Computed values

According to PBE0-D3(BJ)//ωB97X-D3(BJ), gaseous ReI3⁻ (sextet, anion of: rhenium triiodide) has a ΔE_elec (quartet − sextet) of 0.63 eV.
At the PBE0-D3(BJ) level, the gas-phase reaction NiCp2 + H2O → NiCp(OH) + CpH (remark: not checked against measurements) shows a reaction enthalpy ΔHr at T = 298 K of 96.0 kJ mol⁻¹ and a ΔS_rxn at 298 K and 1 bar of 60 J/(mol K).
At the r2SCAN+rVV10 level, Hf0.5Zr0.5O2 with the monoclinic P21/c structure and 12.5% cationic substitution by Ce (zero external stress, random alloy modelled by one Hf14Zr14Ce4O64 SQS) shows a Born effective charge Z* of Ce (average) of 5.50 e, a Born effective charge Z* of Hf (average) of 5.25 e, a Born effective charge Z* of Zr (average) of 5.32 e and a Born effective charge Z* of O (average) of -2.65 e.
At the PBEsol level, Fe-doped polar orthorhombic ZrO2 (Pca2₁) with Fe on 6.25% of cation sites and charge-compensating vacancies on 1.56% of O sites (zero external stress, random alloy modelled by one Zr30Fe2O63 SQS) (remark: not checked against measurements) shows an average ion-clamped dielectric constant ε∞ of 5.68.
According to r2SCAN+rVV10, the band of the Si-N stretch of NH bonded to Hf and Si (mixed with the motion of the slab's own bonds; one mode per cell) at the reacting site after the step N-H* + HfCl4 → N-HfCl3* + HCl on NH2-terminated α-cristobalite SiO2(101) (4.9 NH2/nm²) (simulation cell of 1.6 nm²) (remark: not checked against measurements; one of several forms of this termination; the product may have lower forms) has an out-of-plane IR intensity per cell of 120 km/mol.
At the ωB97M-V//r2SCAN+rVV10 level, the reaction O-H* + HfCpCl3 → O-HfCl3* + CpH (HfCpCl3 = trichloro(cyclopentadienyl)hafnium) on amorphous Ta2O5 with 4.7 OH per 100 Å² of surface (supercell area of 1.27 nm²) (remark: r2SCAN+rVV10 missed its lab check on barriers; one patch of a glass that a learned potential made; other bonds change too; the slab has a lower form) shows a TS energy relative to separated reactants of -0.55 eV.
At the transition-state theory on rev-vdW-DF2//r2SCAN+rVV10 level, the reaction [C5H7O2]* + Ru(C6H6)(chd) → [C5H7O2]Ru(C6H6)* + chd (Ru(C6H6)(chd) = (benzene)(1,3-cyclohexadiene)ruthenium) at a full inhibitor layer of acetylacetone (enol) (bound by Hacac + NH2* → C5H7O2* + NH3; 3.4 per nm²) on a-Si3N4 slab terminated by NH2 (4.3 nm⁻²) and NH (4.3 nm⁻²) (1.16 nm² surface unit cell, gas-phase pressure of 10 Pa) (remark: not checked against measurements; from a constrained structure, not a true saddle; its edge-sharing tetrahedra may be unusually reactive; one patch of a glass that a learned potential made; the products lie above the transition state; the slab has a lower form; with estimated vibrations) shows a log10 of the net rate per site in s⁻¹ at 150 °C, ignoring competing reactions of -30.6, a log10 of the net rate per site in s⁻¹ at 250 °C, ignoring competing reactions of -24.4 and a log10 of the net rate per site in s⁻¹ at 350 °C, ignoring competing reactions of -20.2.
According to harmonic transition-state theory on RPBE//rev-vdW-DF2, the reaction Mo(N(CH3)2)4* → Mo(N(CH3)2)3* + N(CH3)2* on Mo(110) precovered with 9.1 NH per nm² (A = 1.75 nm²) (remark: the layer rearranges into a higher form than its reference, and a lower one may exist; the barrier may be too high, as the path starts above the reactants' lowest state; may be too fast, as any rise to the separated fragments isn't counted; the reactant is unbound in this method, so this means little) has a decadic logarithm of the forward rate coefficient in s⁻¹ at 200 °C of 3.5, a decadic logarithm of the forward rate coefficient in s⁻¹ at 300 °C of 5.0 and a decadic logarithm of the forward rate coefficient in s⁻¹ at 400 °C of 6.1.
According to LDA, indium- and gadolinium-codoped wurtzite AlN, with 12.5% and 12.5% of cation sites occupied, respectively (zero external stress, random alloy modelled by one Al36In6Gd6N48 SQS) (remark: the same calculation in r2SCAN+rVV10 missed its lab check) has a kt2 (electromechanical coupling) of 8.6 %.
At the HSE06 level, an interstitial carbon atom (C_i) in monoclinic hafnium dioxide (μ_tot(q = -1) = 1 μB, μ_tot(q = -2) = 0 μB, q = -1 in a metastable atomic configuration) (remark: one charge is never the lowest (negative U); the host also self-traps holes; such energies were too low in their lab check) shows a vertical PL energy, valence band hole captured by the defect at q = -2 of 2.26 eV and a vertical optical transition energy for hole ionization at q = -1 of 4.56 eV.
According to CCSD(T)//PBE0-D3(BJ), the gas-phase reaction Ti(NMe2)3(OEt) → TiH(NMe2)3 + MeCHO (remark: not checked against measurements; the saddle lies below the separated products) has an enthalpy of activation at 298 K (one step) of 223.4 kJ mol⁻¹.
At the r2SCAN+rVV10 level, a wurtzite AlN(0001) thin film sandwiched between NiAl(110) electrodes under short-circuit conditions (abrupt single-domain model, 8 cation planes across the film, CsCl-type NiAl lattice-matched to the film by strain, polarization pointing toward higher plane numbers) (remark: not checked against measurements; the electrode is strained by up to 6.0%) shows a layer-resolved density of states at EF for cation layer 7 of 0.0024 per eV per cation and a layer-resolved density of states at EF for cation layer 8 of 0.020 per eV per cation.
At the harmonic transition-state theory on RPBE//rev-vdW-DF2 level, the surface reaction SiBrI2(ads) → SiBrI(ads) + I(ads) on C49-TiSi2(021) with Si termination (lattice parameters a < c < b) (remark: the surface itself rearranges; an adsorbate has partly split; further bonds break past the saddle) shows a decadic logarithm of the forward rate coefficient in s⁻¹ at 200 °C of 11.3, a decadic logarithm of the forward rate coefficient in s⁻¹ at 300 °C of 11.5 and a decadic logarithm of the forward rate coefficient in s⁻¹ at 400 °C of 11.6.
According to ωB97M-V//ωB97X-D3(BJ), the gas-phase ion-pair formation e⁻ + SeH(OEt) → Se(OEt)⁺ + H⁻ + e⁻ (remark: not checked against measurements) has a thermochemical threshold at 0 K of 10.72 eV.
At the binary-encounter-Bethe (BEB) theory on Hartree-Fock orbitals with an ωB97M-V threshold level, gaseous n-C3F7I (name: heptafluoro-1-iodopropane) (remark: not checked against measurements) shows a total electron ionization (EI) cross-section maximum of 14.4 Å² and an electron energy E_max at peak ionization cross section of 102 eV.
According to optB88-vdW//rev-vdW-DF2, OH* dissociation to H* and O* on γ-TiAl(110) with Al termination (remark: the same calculation in rev-vdW-DF2 missed its lab check) has a barrier height from the adsorbed reactant to the transition state of 0.53 eV.